Computed values

## Ba4Bi5As2 [P2/m, No. 10]
r2SCAN+rVV10 results
remark: metallic, and in good metals electrons carry most of the heat
Pugh's ratio B/G: 3.16
longitudinal speed of sound: 2.74 km s⁻¹
transverse speed of sound: 1.29 km s⁻¹
average elastic wave velocity v_m: 1.45 km s⁻¹
Debye temperature θ_D: 132 K
minimal lattice thermal conductivity (k_min): 0.28 W/m-K

## CaCo2(PO4)2 [C2/c, No. 15]
r2SCAN+U results
Pugh's ratio B/G: 2.95
longitudinal speed of sound: 5.98 km s⁻¹
transverse speed of sound: 2.89 km s⁻¹
average elastic wave velocity v_m: 3.24 km s⁻¹
Debye temperature θ_D: 420 K
minimal lattice thermal conductivity (k_min): 1.2 W/m-K

## C9H14N3O10S3Sm [P-1, No. 2]
r2SCAN+rVV10 results
Pugh's ratio B/G: 2.30
longitudinal speed of sound: 4.05 km s⁻¹
transverse speed of sound: 2.12 km s⁻¹
average elastic wave velocity v_m: 2.38 km s⁻¹
Debye temperature θ_D: 326 K
minimal lattice thermal conductivity (k_min): 0.98 W/m-K

## Ca2CrAsO6 [P21/m, No. 11]
r2SCAN+U results
Pugh's ratio B/G: 1.73
longitudinal speed of sound: 8.25 km s⁻¹
transverse speed of sound: 4.71 km s⁻¹
average elastic wave velocity v_m: 5.23 km s⁻¹
Debye temperature θ_D: 710 K
minimal lattice thermal conductivity (k_min): 2.0 W/m-K

## Ba5Au5Zn2 [C2/m, No. 12]
r2SCAN results
remark: metallic, and in good metals electrons carry most of the heat
Pugh's ratio B/G: 2.84
longitudinal speed of sound: 2.41 km s⁻¹
transverse speed of sound: 1.18 km s⁻¹
average elastic wave velocity v_m: 1.33 km s⁻¹
Debye temperature θ_D: 126 K
minimal lattice thermal conductivity (k_min): 0.27 W/m-K

## La2PdAg [P21/m, No. 11]
r2SCAN results
remark: metallic, and in good metals electrons carry most of the heat
Pugh's ratio B/G: 5.04
longitudinal speed of sound: 3.16 km s⁻¹
transverse speed of sound: 1.25 km s⁻¹
average elastic wave velocity v_m: 1.42 km s⁻¹
Debye temperature θ_D: 140 K
minimal lattice thermal conductivity (k_min): 0.35 W/m-K

## LaMg6Ga2 [P4/mmm, No. 123]
r2SCAN results
remark: metallic, and in good metals electrons carry most of the heat
Pugh's ratio B/G: 1.42
longitudinal speed of sound: 5.26 km s⁻¹
transverse speed of sound: 3.17 km s⁻¹
average elastic wave velocity v_m: 3.50 km s⁻¹
Debye temperature θ_D: 368 K
minimal lattice thermal conductivity (k_min): 0.80 W/m-K

## MnFe4IrSi2 [P-4m2, No. 115]
r2SCAN results
remark: metallic, and in good metals electrons carry most of the heat
Pugh's ratio B/G: 3.05
longitudinal speed of sound: 5.51 km s⁻¹
transverse speed of sound: 2.63 km s⁻¹
average elastic wave velocity v_m: 2.96 km s⁻¹
Debye temperature θ_D: 386 K
minimal lattice thermal conductivity (k_min): 1.2 W/m-K

## europium(II) hydride (EuH2) [Pnma, No. 62]
r2SCAN results
Pugh's ratio B/G: 1.47
longitudinal speed of sound: 3.66 km s⁻¹
transverse speed of sound: 2.19 km s⁻¹
average elastic wave velocity v_m: 2.42 km s⁻¹
Debye temperature θ_D: 304 K
minimal lattice thermal conductivity (k_min): 0.79 W/m-K

## Au3Ge4 [C2/m, No. 12]
r2SCAN results
remark: metallic, and in good metals electrons carry most of the heat
Pugh's ratio B/G: 4.31
longitudinal speed of sound: 3.40 km s⁻¹
transverse speed of sound: 1.43 km s⁻¹
average elastic wave velocity v_m: 1.62 km s⁻¹
Debye temperature θ_D: 177 K
minimal lattice thermal conductivity (k_min): 0.47 W/m-K

## AgMnO3 [P-1, No. 2]
r2SCAN+U results
Pugh's ratio B/G: 2.74
longitudinal speed of sound: 5.92 km s⁻¹
transverse speed of sound: 2.93 km s⁻¹
average elastic wave velocity v_m: 3.29 km s⁻¹
Debye temperature θ_D: 438 K
minimal lattice thermal conductivity (k_min): 1.3 W/m-K

## Er5Ni3Al3Ge4 [Pmmn]
r2SCAN results
remark: metallic, and in good metals electrons carry most of the heat
Pugh's ratio B/G: 1.48
longitudinal speed of sound: 4.94 km s⁻¹
transverse speed of sound: 2.95 km s⁻¹
average elastic wave velocity v_m: 3.26 km s⁻¹
Debye temperature θ_D: 371 K
minimal lattice thermal conductivity (k_min): 0.88 W/m-K

## Sc8CuAg2 [C2/m]
r2SCAN results
remark: metallic, and in good metals electrons carry most of the heat
Pugh's ratio B/G: 1.99
longitudinal speed of sound: 5.17 km s⁻¹
transverse speed of sound: 2.84 km s⁻¹
average elastic wave velocity v_m: 3.16 km s⁻¹
Debye temperature θ_D: 338 K
minimal lattice thermal conductivity (k_min): 0.78 W/m-K

## AgAuTa2S4 [P-3m1, No. 164]
r2SCAN results
remark: metallic, and in good metals electrons carry most of the heat
Pugh's ratio B/G: 2.74
longitudinal speed of sound: 4.32 km s⁻¹
transverse speed of sound: 2.14 km s⁻¹
average elastic wave velocity v_m: 2.40 km s⁻¹
Debye temperature θ_D: 269 K
minimal lattice thermal conductivity (k_min): 0.68 W/m-K

## Zr2Fe3Ga4 [Fmmm, No. 69]
r2SCAN results
remark: metallic, and in good metals electrons carry most of the heat
Pugh's ratio B/G: 1.95
longitudinal speed of sound: 5.40 km s⁻¹
transverse speed of sound: 2.98 km s⁻¹
average elastic wave velocity v_m: 3.32 km s⁻¹
Debye temperature θ_D: 399 K
minimal lattice thermal conductivity (k_min): 1.0 W/m-K

## MnPt2Au [P4/mmm, No. 123]
r2SCAN results
remark: metallic, and in good metals electrons carry most of the heat
Pugh's ratio B/G: 2.85
longitudinal speed of sound: 4.10 km s⁻¹
transverse speed of sound: 2.00 km s⁻¹
average elastic wave velocity v_m: 2.25 km s⁻¹
Debye temperature θ_D: 268 K
minimal lattice thermal conductivity (k_min): 0.72 W/m-K